{"formula": "diamond cubic Si", "sg": "Fd-3m", "case": "interstitial Os, charge +1, spin 1/2, about D2d symmetry, nucleus: Si with 4 Si at 2.35 Å, 5.95 Å from the atom with the most spin, mean of 4 alike", "xc": "r²SCAN on HSE06 geometries", "remark": "sensitive to the k-mesh", "net spin on the atom (in its Voronoi cell) [electrons]": 0.009}
{"formula": "4H-SiC", "case": "silicon-site tungsten, 4H polytype, charge +1, spin 1/2, on the quasi-cubic site of Si, about Cs symmetry, nucleus: Si with 4 C at 1.88 to 1.89 Å, 3.18 Å from the atom with the most spin", "xc": "DD-PBE0 on HSE06 geometries", "net spin on the atom (in its Voronoi cell) [electrons]": 0.024}